[GGA-PBE] Y4Ga3AlN8 (Pm): average electron effective mass = 0.26 m_e
[DFT-LDA] Ti₃NbN₄(112̄0) (No. 166), 6.0 Å film: surface energy γ = 3.11 J m-2
[DFT-LDA] MoSeTe (No. 156), isolated sheet, 2 layers: cleavage energy E_cl = 0.26 J m-2
[GGA-PBE] Mg₆S₅Se (No. 156), substitutional As impurity at the Se site (AsSe), 1 in 4 (remark: doubtful: the moment doesn't fit the electron count, so bands are partly filled on this k-mesh): calculated largest energy gap near the Fermi level = 1.887 eV, calculated E_gap (HOMO-LUMO) = 0.000 eV
[PBE0] ScInN₂(110) (No. 123), 6.8 Å film (remark: doubtful: the step to a band edge, which was taken from another method's bands, may not hold here): calculated electronic band gap = 1.39 eV
[GGA-PBEsol] Ag₂ZnSiSO₃ (No. 7) (remark: doubtful: the cell and its end members may not have kept one structure): enthalpy of mixing ΔH_mix from the Pc end members Ag₂ZnSiO₄ and Ag₂ZnSiS₄ = -2.562 meV/atom
[PBE+D3(BJ)] Sn2PtSSe5 (Cm) (remark: doubtful): static dielectric constant ε_0 = 19.7
[r²SCAN] CaMoO4, (001) film, about 8 Å thick: conduction band minimum below the vacuum level = 4.07 eV